θ-Al$_{2}$O$_{3}$, N-H pair (N$_{O}$–H$_{i}$), lowest formation energy configuration for each q | r²SCAN (remark: the pair may not be bound; not checked against measurements) | minimum principal component of the elastic dipole tensor, charge state -2, Fermi level at the valence band maximum (positive for expansion): 9.3 eV | second-largest principal value of the elastic dipole tensor P$_{ij}$ at q = -2 with the Fermi level at the valence band edge (positive sign for expansion): 10.9 eV | largest elastic dipole eigenvalue at charge -2, Fermi energy at the valence-band maximum (positive if the lattice expands): 18.0 eV
wurtzite GaN (space group P6$_{3}$mc, No. 186), Ca-Si pair (Ca$_{Ga}$–Si$_{Ga}$), lowest formation energy configuration for each q | DD-r²SCAN (remark: not checked against measurements) | minimum principal component of the elastic dipole tensor, charge state +1, Fermi level at the valence band maximum (positive for expansion): 2.4 eV | second-largest principal value of the elastic dipole tensor P$_{ij}$ at q = +1 with the Fermi level at the valence band edge (positive sign for expansion): 8.2 eV | largest elastic dipole eigenvalue at charge +1, Fermi energy at the valence-band maximum (positive if the lattice expands): 12.6 eV